Computed values

With GGA-PBE, we obtain for Al$_2$BaO$_6$Ti (No. 155) a formation energy of -2.62 eV/atom.
Calculations on SSe$_2$TeW$_2$ (No. 156) (ordered P3m1 structure with 13% unlike-atom pairs) with r2SCAN+D3(BJ) yield a lattice constant a of 3.321 Å, a lattice constant c of 13.15 Å, a density of 9.055 g/cm³ and a mean distance to the nearest neighbour of 2.526 Å.
Calculations on Li$_2$Na$_2$SeTe (No. 160) with r²SCAN yield a formation energy of -1.18 eV/atom.
With GGA-PBEsol, we obtain for L21 CoCu$_2$Sn (pressure: 8 GPa) a volume of 12.6 Å³/atom.
Calculations on CsCl-type MnRh with MS2 yield a net magnetic moment of 2.05 μB/atom.
Calculations on CHf$_3$N$_3$V (No. 38) (spin-unpolarized) with optB88-vdW (remark: doubtful: it includes the strain energy of another functional's geometry) yield an energy relative to the ferromagnetic start of 38.34 meV per V atom.
Calculations on O$_5$SbW (No. 62) with GGA-PBE yield a volume of 17.5 Å³/atom.
With MACE-MPA-0 (machine-learned potential), we obtain for CNbSiTi (No. 160) a formation energy of -0.65 eV/atom.